Sc5GeTe4 [I4/m, no. 87] by r2SCAN => elastic modulus c11 122 GPa, elastic modulus c12 38.3 GPa, elastic modulus c13 26.2 GPa, elastic modulus c33 162 GPa, elastic modulus c44 29.3 GPa, elastic modulus c66 32.9 GPa
Zr4C3O [Cmmm, no. 65] by r2SCAN => elastic modulus c44 156 GPa, elastic modulus c55 173 GPa, elastic modulus c66 152 GPa
Rb3Mo2Br9 [P63/mmc, no. 194] by r2SCAN+U+rVV10 => elastic modulus c11 33.1 GPa, elastic modulus c12 11.9 GPa, elastic modulus c13 7.6 GPa, elastic modulus c33 28.4 GPa, elastic modulus c44 0.9 GPa
Mg2Ir3Sb [P-3m1] by r2SCAN => elastic modulus c11 307 GPa, elastic modulus c12 128 GPa, elastic modulus c13 113 GPa, elastic modulus c33 338 GPa, elastic modulus c44 57.3 GPa, elastic modulus c14 -33.8 GPa
NiIr [C2/m] by r2SCAN => elastic modulus c46 22.3 GPa
MnPd3Ge2 [Pnma] by r2SCAN => elastic modulus c44 61.0 GPa, elastic modulus c55 53.6 GPa, elastic modulus c66 61.2 GPa
ordered inverse spinel Mg2MnO4 by r2SCAN+U => elastic modulus c11 292 GPa, elastic modulus c12 80.1 GPa, elastic modulus c13 133 GPa, elastic modulus c33 221 GPa, elastic modulus c44 108 GPa, elastic modulus c66 56.7 GPa
PtRh5Te8 [F-43m, no. 216] by r2SCAN => elastic modulus c11 122 GPa, elastic modulus c12 92.9 GPa, elastic modulus c44 30.4 GPa
Ba4Bi2N [I4/mmm, no. 139] by r2SCAN+rVV10 => elastic modulus c11 55.2 GPa, elastic modulus c12 31.0 GPa, elastic modulus c13 21.0 GPa, elastic modulus c33 61.1 GPa, elastic modulus c44 15.2 GPa, elastic modulus c66 23.6 GPa
CaCuP4O12 [C2/c] by r2SCAN => elastic modulus c44 23.9 GPa, elastic modulus c55 30.3 GPa, elastic modulus c66 22.1 GPa, elastic modulus c15 9.8 GPa, elastic modulus c25 -0.8 GPa, elastic modulus c35 0.3 GPa
Ba2(OH)2BrCl [P3m1, no. 156] by r2SCAN => elastic modulus c11 53.6 GPa, elastic modulus c12 26.5 GPa, elastic modulus c13 17.0 GPa, elastic modulus c33 55.3 GPa, elastic modulus c44 6.3 GPa, elastic modulus c14 0.3 GPa
Er5(BO3)2F9 [C2/c] by r2SCAN => elastic modulus c46 -12.6 GPa
C9H16B9NO [P-1, no. 2] by r2SCAN+rVV10 => elastic modulus c45 -1.1 GPa, elastic modulus c46 -1.5 GPa, elastic modulus c56 -0.4 GPa
SrCrO3 [P21/m] by r2SCAN+U => elastic modulus c11 284 GPa, elastic modulus c12 90.2 GPa, elastic modulus c13 98.4 GPa, elastic modulus c22 323 GPa, elastic modulus c23 88.4 GPa, elastic modulus c33 278 GPa
MnIr5 [Cmmm, no. 65] by r2SCAN => elastic modulus c11 517 GPa, elastic modulus c12 199 GPa, elastic modulus c13 223 GPa, elastic modulus c22 495 GPa, elastic modulus c23 201 GPa, elastic modulus c33 507 GPa
Rh2Pd2Pt [Cmcm, no. 63] by r2SCAN => elastic modulus c11 334 GPa, elastic modulus c12 186 GPa, elastic modulus c13 188 GPa, elastic modulus c22 305 GPa, elastic modulus c23 188 GPa, elastic modulus c33 334 GPa